RbPt(SO4)2 (space group P-1)
functional: r²SCAN
formation enthalpy: -1.34 eV per atom